compound  case  functional  remark  result
4H-CSi  Tc substitutional on Si (Tc_Si), 4H polytype, charge +1, spin 1, on the quasi-cubic site of Si, about C3v symmetry, nucleus: C with 3 Si at 1.89 to 1.91 Å and 1 Tc at 1.97 Å, 1.97 Å from the atom with the most spin, mean of 3 alike  r²SCAN on HSE06 geometries  in a test radical the isotropic part was over 25% off the all-electron value  ¹³C Fermi contact term a -8.34 MHz; ¹³C anisotropic hyperfine parameter b (A∥ = a + 2b) -1.12 MHz
bare Si0.5Ge0.5(100), with buckled dimers (p(2×2))  surface Ge atom (bonded to 3 Si, and to Zn of the adsorbate; 0.4 Å below the adsorbate-free surface's top heavy atom) beside reacted ZnEt2 (split into C2H5Zn (on Ge) and C2H5 (on Si)), coverage 0.82 per nm²  HSE06 ΔSCF on r²SCAN+rVV10 geometries  its lab check passed, but had no case like this; one random arrangement of the alloy; a 3p hole stands in for the 3d one; other products may be lower  binding energy Eb of the germanium 3d5/2 level with respect to the vacuum level of the surface without adsorbates (calibrated to one measured line) 33.86 eV; germanium 3d5/2 core-electron binding energy shift (ΔCEBE) from the same level in the substrate -0.08 eV
hydroxylated rutile SnO2(110), with 4.7 terminal OH and 4.7 bridging OH per nm²  C atom (in C2F3O2; bonded to 3 F and C) of the adsorbed product of the step OH* + CF3COOH → O2CCF3* + H2O, coverage 0.78 per nm²  PBEsol ΔSCF on r²SCAN+rVV10 geometries  not checked against measurements; the product may have lower forms  ΔBE(C 1s) vs. C bonded to 3 F and C in CF3COOH(g) -1.97 eV
wurtzite-phase Zn0.67Mg0.33O (0001) layer between two grounded Al-terminated RuAl (001) contacts  film thickness: 8 cation planes, alloy order: zigzag minority-cation chains, electrodes: CsCl-type RuAl strained to the film, interfaces: abrupt, single domain  r²SCAN+rVV10  the same calculation in HSE06 missed its lab check; the electrode is strained by up to 5.9%; sensitive to the k-mesh; carriers spilled into the film in r2SCAN+rVV10, so barriers and fields reflect a pinned band edge, not the interface  electron barrier height for polarization directed away from the interface -0.30 eV; electron Schottky barrier height with polarization pointing toward the interface -0.63 eV; depth of the valence-band maximum below the electrode Fermi level (P away from the interface) 2.45 eV; hole injection barrier at the electrode to which the polarization points 2.78 eV